formula  space group  system  functional  remark  result
BaPdP  P-6m2  -  r2SCAN  doubtful  density of states within about 0.4 eV of the Fermi level 0.689 states/eV per atom
InNiBi  F-43m  Al substituting for Ni, 1 in 8  PBEsol  -  density of states within about 0.4 eV of the Fermi level 0.470 states/eV per atom
cubic CoIn4  Pm-3m  -  WC  -  density of states within about 0.4 eV of the Fermi level 0.496 states/eV per atom
cubic Ag12In3Au  Im-3m  -  r2SCAN  -  density of states within about 0.4 eV of the Fermi level 0.263 states/eV per atom; energy of mixing from Ag3In and Ag3Au in the Pm-3m structure -1.070 meV/atom
monoclinic SnHfNb2S8  P2/m  -  r²SCAN+rVV10  -  density of states within about 0.4 eV of the Fermi level 0.415 states/eV per atom
cubic MgRh2In  Fm-3m  silver-for-magnesium substitution (Ag_Mg), x_Ag = 25%  r²SCAN+rVV10  -  density of states within about 0.4 eV of the Fermi level 0.482 states/eV per atom
rhombohedral Sr2Pd3Ge  R-3m  -  optB88-vdW  -  density of states within about 0.4 eV of the Fermi level 0.432 states/eV per atom
MgV2Ga4  I4/mmm  neutral Mg vacancy, 28-atom cell  vdW-DF  -  density of states within about 0.4 eV of the Fermi level 0.583 states/eV per atom
tetragonal Ru4IrNiAl4  P4mm  -  PBEsol  -  density of states within about 0.4 eV of the Fermi level 0.823 states/eV per atom
orthorhombic Ti3WSi8  C222  neutral vacant silicon site (Va_Si) (next to 9 Si, 4 Ti and 1 W), simulation box of 24 atoms  GAM  -  density of states within about 0.4 eV of the Fermi level 0.385 states/eV per atom
orthorhombic TiNiSi  Pnma  neutral Ni-on-Ti antisite, 24-atom cell  HISS  -  density of states within about 0.4 eV of the Fermi level 0.346 states/eV per atom
monoclinic MgAg3ZnGa  P21/m  -  PBEsol  -  density of states within about 0.4 eV of the Fermi level 0.272 states/eV per atom
tetragonal TiCrN  P4/nmm  neutral vacant nitrogen site (Va_N), simulation box of 24 atoms  LDA  -  density of states within about 0.4 eV of the Fermi level 0.577 states/eV per atom
trigonal In3Al3N2As4  P3m1  sulfur-for-arsenic substitution (S_As) (site 3 of 4), 1/12 substitution  HSE06  -  density of states within about 0.4 eV of the Fermi level 0.058 states/eV per atom
orthorhombic Pd2Au5Ag  Pbam  neutral vacant palladium site (Va_Pd), simulation box of 32 atoms  PBEsol  -  density of states within about 0.4 eV of the Fermi level 0.340 states/eV per atom
rhombohedral TaWS4  R3m  -  HSE12s  -  density of states within about 0.4 eV of the Fermi level 0.299 states/eV per atom
FeAlGe  P42/mmc  -  SOGGA  -  density of states within about 0.4 eV of the Fermi level 0.695 states/eV per atom
ScAsTe  P4/nmm  -  HSE12s  -  density of states within about 0.4 eV of the Fermi level 0.260 states/eV per atom
rhombohedral Pd3Se4  R-3m  phosphorus-for-selenium substitution (P_Se) (site 1 of 2), 1/16 substitution  HSE06+D3(BJ)  -  density of states within about 0.4 eV of the Fermi level 0.313 states/eV per atom
Heusler TaCo2Al  -  manganese-for-cobalt substitution (Mn_Co), 1/16 substitution  r2SCAN  doubtful  density of states within about 0.4 eV of the Fermi level 0.235 states/eV per atom; spin polarisation near the Fermi level 95.22 %; net spin moment of the cell 14 μB; largest spin moment on one atom 1.249 μB
rhombohedral TaTiV3W  R3m  -  r2SCAN  -  density of states within about 0.4 eV of the Fermi level 1.294 states/eV per atom; energy of mixing from Ta2V3W and Ti2V3W in the R-3m structure 2.442 meV/atom
tetragonal Pt9CuZn2  P4/mmm  -  PBEsol  -  density of states within about 0.4 eV of the Fermi level 0.761 states/eV per atom
hexagonal Sc2ZrS3  P63/mmc  neutral vacant zirconium site (Va_Zr), simulation box of 36 atoms  vdW-DF-C09  -  density of states within about 0.4 eV of the Fermi level 0.497 states/eV per atom
cubic CdPb3S4  Pm-3m  -  LDA  -  density of states within about 0.4 eV of the Fermi level 0.116 states/eV per atom